First-principles data

Formula & Symmetry & System & Method & Distance of the boron atom from its nominal lattice position [Å] \\
\hline
rutile SnO$_{2}$ & - & B at the Sn position, charge state -1, B relaxed off-center, resembling an interstitial–vacancy pair & r2SCAN & 1.15 \\
zinc-blende GaAs & - & B at the Ga position, uncharged & r2SCAN & 0.00 \\
4H-SiC & P6$_{3}$mc & B at the C position, 4H structure, k site of the C sublattice, defect charge -1 & r2SCAN & 0.01 \\
wurtzite BeO & P63mc & B on Be's site, charge -1, B relaxed off the site & r2SCAN & 0.79 \\